TiPtTe$_{4}$ (P2/m) (at p = 6 GPa) was studied in PBE+D3(BJ), where its longest center-to-vertex distance in the Te coordination polyhedron equals 2.741 Å and its (V − V$_{0}$)/V$_{0}$ equals -8.781 %.

Within PBEsol, ordered Cd$_{0.75}$Hg$_{0.25}$Te (Cm) (-1.5% (010) biaxial strain) is found to have a longest center-to-vertex distance in the Te coordination polyhedron of 2.814 Å and an ε$_{zz}$ (z normal to the (010) plane) of 1.638 %.

Sn2SeTe (Cm) (-0.75% uniaxial strain along [001]) was studied in PBEsol, where its longest center-to-vertex distance in the Te coordination polyhedron equals 3.224 Å and its mean ε$_{trans}$ equals 0.234 %.

As$_{2}$Te$_{3}$ (C2/m) (+1.6% [100] uniaxial strain) was studied in PBE+D3(BJ), where its longest center-to-vertex distance in the Te coordination polyhedron equals 3.134 Å and its mean ε$_{trans}$ equals -0.241 %.

W4Se7Te (Cm) (-2.4% biaxial strain in the (100) plane) was studied in PBE+D3(BJ), where its longest center-to-vertex distance in the Te coordination polyhedron equals 2.702 Å and its ε$_{zz}$ (z normal to the (100) plane) equals 1.003 %.

Nb$_{2}$W$_{2}$Se$_{7}$Te (Cm) (-1.5% (100) biaxial strain) was studied in PBE+D3(BJ), where its longest center-to-vertex distance in the Te coordination polyhedron equals 2.760 Å and its ε$_{zz}$ (z normal to the (100) plane) equals 0.556 %.

Within rev-vdW-DF2, WMo3S3Te5 (Pm) (at 4 GPa) is found to have a longest center-to-vertex distance in the Te coordination polyhedron of 2.725 Å and a (V − V$_{0}$)/V$_{0}$ of -7.553 %.

MoTeO6 (Pmn21) was studied in rev-vdW-DF2, where its longest center-to-vertex distance in the Te coordination polyhedron equals 2.001 Å.

ordered Sb$_{2}$Te$_{0.75}$Se$_{2.25}$ (Pm) (-0.5% [010] uniaxial strain) was studied in PBE+D3(BJ), where its longest center-to-vertex distance in the Te coordination polyhedron equals 2.957 Å and its mean ε$_{trans}$ equals 0.170 %.

Within PBE, BaAg$_{2}$ZrTe$_{4}$ (Cmm2) is found to have a longest center-to-vertex distance in the Te coordination polyhedron of 3.025 Å.

Within PBEsol, Mg2Cd2SeTe3 (Fmm2) (+1.6% biaxial strain in the (001) plane) is found to have a longest center-to-vertex distance in the Te coordination polyhedron of 2.827 Å and an ε$_{zz}$ (z normal to the (001) plane) of -2.330 %.

Within r2SCAN+D3(BJ), HfZrSe$_{2}$Te$_{2}$ (P2/m) (-1.2% [001] uniaxial strain) is found to have a longest center-to-vertex distance in the Te coordination polyhedron of 2.885 Å and a mean ε$_{trans}$ of 0.236 %.